First-principles data

Calculations on InSbO4 (space group I41md, tetragonal) with r2SCAN with spin–orbit coupling yield a r2SCAN gap with the coupling of 1.15 eV.